First-principles data

titanium substituted for molybdenum at the (112)[1-10] symmetrical tilt grain boundary in C11b-structured MoSi<sub>2</sub>, one solute atom per 0.82 nm² by DFT-r2SCAN (remark: not checked against measurements) → segregation energy from a substitutional site in bulk MoSi2 (negative if bound) (most stable site) -0.97 eV
amorphous In-Ga-Zn-O (In:Ga:Zn = 1:4:1), O atom (bonded to 1 In and 2 Ga; 2.89 Å from the defect) at interstitial H (charge -1; as H on metal; nearest metals Ga at 1.6 Å, Ga at 2.2 Å, Ga at 3.2 Å, Ga at 3.3 Å and In at 3.4 Å) by LAK on r²SCAN geometries (remark: such values missed their lab check; a learned potential made the glass; usually not the lowest form at this charge; includes a lasting rearrangement of the glass) → quadrupole coupling C_Q of ¹⁷O 4.63 MHz
SiH<sub>3</sub>OH(ads) → SiH<sub>3</sub>(ads) + OH(ads) on W(110) by RPBE//rev-vdW-DF2 (remark: not checked against measurements) → reaction energy (each species adsorbed separately) 0.09 eV
gaseous CH3OC(CF3)2 by ωB97M-V//ωB97X-D3(BJ) (remark: not checked against measurements) → adiabatic electron affinity 2.21 eV
reaction chain-C6* → CCCCC* + C* on Si-terminated tetragonal WSi2(112), chain-C6: a chain of bare carbon atoms by optB88-vdW//rev-vdW-DF2 (remark: the same calculation in rev-vdW-DF2 missed its lab check; the surface itself rearranges; only an estimate, as no saddle converged) → activation barrier from the adsorbed reactant 1.76 eV
electron-impact fragmentation of CH<sub>3</sub>CHF<sub>2</sub> gas into the cation CH<sub>3</sub>CHF⁺ and the atomic anion F⁻, parent molecule: 1,1-difluoroethane by ωB97M-V//ωB97X-D3(BJ) (remark: not checked against measurements) → thermochemical threshold energy at 0 K 9.61 eV
gas-phase electron-impact dissociative ionization WF<sub>2</sub>(NH<sub>2</sub>) + e⁻ → F⁺ + WF(NH<sub>2</sub>) + 2e⁻ by B2GP-PLYP-D3(BJ)//ωB97X-D3(BJ) (remark: not checked against measurements; a ground state's spin is unsure) → thermochemical threshold energy at 0 K 23.14 eV
Hf<sub>3</sub>AlN (Cmcm), r2SCAN structure, axes a < c < b by LAK → product ρλ of resistivity and mean free path (constant mean free path, along a) 8.08 ×10⁻¹⁶ Ω m², product ρλ of resistivity and mean free path (constant mean free path, along b) 56.6 ×10⁻¹⁶ Ω m², product ρλ of resistivity and mean free path (constant mean free path, along c) 18.9 ×10⁻¹⁶ Ω m², product ρλ of resistivity and mean free path (constant mean free path, from the conductivity's mean over directions) 15.4 ×10⁻¹⁶ Ω m²
amorphous InGaZnO4, O atom (bonded to 1 In, 1 Ga and 1 Zn; 3.77 Å from the defect) at interstitial H (charge -1; as H on metal; nearest metals Zn at 1.8 Å, In at 2.0 Å, Ga at 2.8 Å, Ga at 3.1 Å and In at 3.2 Å) by DFT-r2SCAN (remark: such values missed their lab check; a learned potential made the glass; usually not the lowest form at this charge; the sign means little, as η is near 1) → quadrupole coupling C_Q of ¹⁷O -3.45 MHz, field-gradient asymmetry η 0.95
the aqueous cleavage of the Ge-O bond of GeF3-OGe(OH)3 (a cluster model of GeO2) by HF2⁻, 3 further explicit waters, etchant at 1 mol/L, an alternative to the lowest path found, associative path by ωB97M-V/SMD//B3LYP-D4 (remark: this method missed its lab check; rough, as a constrained structure stands in for a saddle) → Gibbs energy barrier at 25 °C (largest rise from the reactants or any minimum reached first) 52.6 kJ/mol
decomposition of adsorbed SiBrI<sub>3</sub> to adsorbed SiBrI<sub>2</sub> and adsorbed I on silicon-terminated TiSi(210) (indexed with b < c < a) by r²SCAN+rVV10//rev-vdW-DF2 (remark: not checked against measurements; an adsorbate has partly split) → reaction energy (each species adsorbed separately) -0.88 eV
gas-phase reaction MoH2Cp2 + SiF(OSiH3)3 → MoHCp2F + SiH(OSiH3)3, second reactant: a molecular model of a fluoride; surface modeled: silica by ωB97M-V//ωB97X-D3(BJ) (remark: not checked against measurements) → activation enthalpy at 298 K (from separated reactants, singlet path) 173.2 kJ/mol